{"compound": "GdTiMoN4", "space_group": "Cmc21", "method": "r2SCAN", "shear modulus μ [GPa]": 138, "elastic modulus (E) [GPa]": 337}
{"compound": "Ba2AuSb", "space_group": "Fm-3m", "method": "r²SCAN+rVV10", "shear modulus μ [GPa]": 19.4, "elastic modulus (E) [GPa]": 49.6}